DFT results

According to DFT-HSE06, bromine-site chlorine (Cl_Br) (site 1 of 2) in rhombohedral KTlPb2Br6 (R3) (substituted fraction x = 1/18) has a unit cell dimension a of 8.098 Å, a lattice constant c of 20.62 Å, a mean distance between the dopant and its 4 nearest neighbours of 3.103 Å and a relative change in volume per atom of -0.729 %. At the DFT-r2SCAN level, monoclinic Sr2IrGaO6 (C2/m) shows a unit cell dimension a of 9.561 Å, a b-axis lattice constant of 5.508 Å and a lattice constant c of 5.571 Å. According to DFT-PBEsol, monoclinic Ba8Au2P (C2/m) has a unit cell dimension a of 13.93 Å, a b-axis lattice constant of 9.927 Å, a lattice constant c of 7.807 Å, a ρ of 4.931 g/cm3, a mean nearest-neighbour distance of 3.141 Å and a cell angle beta (conventional cell) of 108.0 deg. At the DFT-r2SCAN level, Ta5MoIr6 (Cm) (middle pair) shows a unit cell dimension a of 9.655 Å, a b-axis lattice constant of 5.675 Å, a lattice constant c of 13.73 Å and a minimum distance between the two molybdenum atoms of 3.860 Å. According to DFT-PBEsol, tellurium-site selenium (Se_Te) in monoclinic In3SbTe2 (C2/m) (substituted fraction x = 1/10) has a unit cell dimension a of 7.442 Å, a b-axis lattice constant of 12.89 Å, a lattice constant c of 4.315 Å, a mean distance between the dopant and its 6 nearest neighbours of 2.960 Å and a relative change in volume per atom of -1.094 %. At the r²SCAN+rVV10 level, Pb substituting for Ge in GeSb4S7 (P21/m) (1 in 4) shows a unit cell dimension a of 11.31 Å, a b-axis lattice constant of 3.832 Å, a lattice constant c of 14.07 Å, a mean distance between the dopant and its 3 nearest neighbours of 2.872 Å and a relative change in volume per atom of 0.955 %. At the DFT-r2SCAN level, iodine-site bromine (Br_I) (site 2 of 4) in triclinic RaI4 (P-1) (substituted fraction x = 1/24) shows a unit cell dimension a of 5.850 Å, a b-axis lattice constant of 8.936 Å, a lattice constant c of 9.295 Å, an average distance from the impurity site to its closest neighbour of 3.306 Å and a relative change in volume per atom of -0.892 %. According to DFT-PBEsol, tetragonal Ti2Ni2AlBi (I-42d) has a unit cell dimension a of 5.842 Å, a lattice constant c of 11.67 Å, a ρ of 7.492 g/cm3, a mean nearest-neighbour distance of 2.452 Å and a shortest interatomic distance of 2.414 Å.